Computed values

compound, symmetry, system, theory, remark, result, lab value
Sc2SbO2, I4/mmm, -, GGA-PBEsol, -, cell volume per atom 16 A^3/atom, -
tetragonal iron oxyfluoride (FeOF), "P4_12_12, #92", -, HSE03, not the ground state, largest on-site spin moment 4.143 μB, "FeOF (P42/mnm): ordered moment = 4.8 μB (for Fe, 4.2 K)"
cubic scandium dodecaboride (ScB12), "Fm-3m, #225", at 1.5 GPa, HSE, -, computed band gap Eg 0.0 eV, "ScB12 (phase not stated) at ambient pressure: band gap = 0 eV (a metal, no gap)"
cubic potassium zinc chloride KZnCl3, "Pm-3m, #221", -, GGA-PBEsol, -, ν_VRH 0.293; longitudinal sound velocity vl (polycrystalline) 4.742 km s⁻¹; aggregate shear-wave velocity VS 2.567 km s⁻¹; Debye temperature derived from elastic moduli 299.6 K, -
tetragonal Mn-Ir compound MnIr8, "I4/mmm, #139", -, PET-OMat-S (machine-learned potential), -, cell volume per atom 14 A^3/atom, -
orthorhombic Cs2BaClI3, "Immm, #71", -, PET-OMat-S (machine-learned potential), without LO-TO splitting, ω_max(Γ) 208 1/cm, -
tetragonal Cs2FeBrF6, "I4/mmm, #139", "[110] axis strained by +2.4%, remaining dimensions unchanged", GGA-PBEsol, -, largest on-site spin moment 4.049 μB; ΔE vs. the undeformed cell 0.927 meV atom⁻¹; uniaxial stress σ (positive in tension) 0.951 GPa, -
CSe2, P42/mnm, -, vdW-DF3-opt2, doubtful, conduction-band effective mass 0.93 m₀, -